{"formula": "CoCuCa2N2", "sg": "Pmmm", "xc": "r²SCAN", "electron m* (∥ c) [m_e]": 0.22, "electron effective mass along b [m_e]": 0.30, "electron mass parallel to the a-axis [m_e]": 2.4}
{"formula": "TlAg(SO4)2", "sg": "C2/m", "xc": "r²SCAN", "electron effective mass along b [m_e]": 0.50, "electron effective mass along a direction 15° from [10−1] [m_e]": 0.88, "electron effective mass along a direction 20° from [101] [m_e]": 1.1}
{"formula": "Li3YI6", "sg": "C2", "xc": "r²SCAN+rVV10", "m_e* (10° from a*) [m_e]": 1.1, "electron effective mass along b [m_e]": 1.2, "electron effective mass at 10° from the c axis [m_e]": 1.4}
{"formula": "Ba2Sb2O2Se3", "sg": "C2/m", "xc": "r²SCAN+rVV10", "electron effective mass along b [m_e]": 0.15, "m_e* (3° from a*) [m_e]": 2.1, "electron effective mass at 3° from the c axis [m_e]": 7.8}